We ran DFT (LDA) on Ba<sub>3</sub>O<sub>9</sub>SnTiZr in Amm2 (remark: doubtful: it includes the strain energy of another functional's geometry) and found that its Ba<sub>3</sub>Ti<sub>2</sub>SnO<sub>9</sub>–Ba<sub>3</sub>Zr<sub>2</sub>SnO<sub>9</sub> mixing energy (Cmmm endmembers as reference) is 3.440 meV atom⁻¹.